First-principles data

1. MnRu2Sn intermetallic [#123]: PBEsol magnetic moment 0.8 μB per atom
2. RhCo4 [I4/m]: BLYP magnetic moment 1.5 μB per atom
3. HfZrMoCo intermetallic [#99], with the lattice vectors of HfZrMoRh: SCAN magnetic moment 0.1 μB per atom
4. Hf4VRu [P4/mmm]: HSE06 (remark: not the ground state) magnetic moment 0.7 μB per atom
5. strontium molybdenum fluoride SrMoF6 [#149]: HLE17 magnetic moment 0.2 μB per atom
6. ordered MnS0.25Se0.75 [#8], with the lattice vectors of Zn4SSe3: r2SCAN+rVV10 magnetic moment 2.5 μB per atom
7. rock-salt manganese selenide: HSE06 (remark: not the ground state) magnetic moment 2.5 μB per atom
8. IrNiCuAl intermetallic [#216], with the lattice vectors of IrPtCuAl: r2SCAN magnetic moment 0.0 μB per atom
9. Mn3Ir intermetallic [#223]: PBEsol (remark: not the ground state) magnetic moment 0.8 μB per atom
10. MgNiO2 [I41/amd], -1% biaxial strain in the (001) plane: PBEsol (remark: not the ground state) magnetic moment 0.4 μB per atom
11. Ni3O8 [R-3]: r2SCAN (remark: not the ground state) magnetic moment 0.4 μB per atom
12. HfCo2Au intermetallic [#123]: r2SCAN+rVV10 magnetic moment 0.2 μB per atom